Calculated properties

copper oxide Cu29O16 (R-3m) by r²SCAN -> modulus of rigidity (G) 4 GPa, E-modulus 12 GPa
Sr7Mg2Sb2Te6 (P-3m1), (10-18) surface by r2SCAN+rVV10 -> surface energy σ 0.65 J m⁻²
barium ruthenium oxide Ba4RuO6 (I4/mmm) by a search for other structures (r2SCAN, from learned potentials' guesses) -> energy of the lowest-lying other polymorph found by crystal structure prediction with respect to the given structure -11 meV/atom
gold gallium sulfide AuGaS2 (Ibam), (010)-oriented surface by HSE06, as a correction to r2SCAN+rVV10 -> HSE06 ionisation potential (IP) 5.24 eV, hybrid-functional (HSE06) electron affinity at the most stable facet 3.92 eV
RaCO3 (radium carbonate) (Pbcm) by r2SCAN+rVV10 -> ΔE_f -2.40 eV atom⁻¹
calcium bismuth rhenium oxide CaBiReO6 (P-421m) by r²SCAN -> average volume per atom 15.4 Å3/atom
chromium nitride Cr5N6 (P63/mcm) by r²SCAN -> modulus of rigidity (G) 186 GPa, E-modulus 449 GPa
magnesium cadmium selenide Mg2Cd3Se5 (I-4m2) by G0W0 with spin-orbit coupling -> calculated bandgap 2.58 eV